[HSE06@PBE] Hf3ZrO8 in P-4m2: theoretical smallest direct gap = 6.396 eV